Computed values

Heusler DyPd₂Sn; PBEsol; DOS within ~0.4 eV of EF 1.794 states/eV per atom; spin polarization ratio near the Fermi energy -72.57 %; largest atomic spin magnetic moment 4.750 Bohr magnetons [experiment: ordered moment 6.7 μB (L2_1 (Heusler), for Dy)]
TiAuAl in F-43m, Pb substituting for Al, 1 in 8; r2SCAN+rVV10; substitution energy E_sub 1.48 eV
titanium vanadium nitride (TiVN) in P3m1, (112̄0) facet, 5.8 Å slab; optB88-vdW; DOS within ~0.2 eV of EF 0.798 states/eV per atom; spin polarization ratio near the Fermi energy 4.08 %; largest atomic spin magnetic moment 0.901 Bohr magnetons
strontium zinc platinum oxide (Sr₃ZnPtO₆) in R3̄c, Sb-on-Pt substitution (Sb(Pt)), 1 out of 4; mBEEF; total spin magnetic moment of the cell 1 Bohr magnetons; largest atomic spin magnetic moment 0.257 Bohr magnetons